Calculated properties

crystal; case; functional; remark; quadrupole coupling C_Q of ¹⁷O [MHz]; field-gradient asymmetry η
amorphous ternary oxide containing indium and gallium in a mole ratio of 1 to 5; "O atom (bonded to 1 In and 2 Ga; 3.25 Å from the defect) at interstitial H (charge +1; as a hydroxyl; nearest metals Ga at 2.3 Å, Ga at 2.5 Å, In at 2.8 Å, Ga at 2.8 Å and In at 3.3 Å)"; r²SCAN; "such values missed their lab check; a learned potential made the glass; includes a lasting rearrangement of the glass"; 4.38; 0.54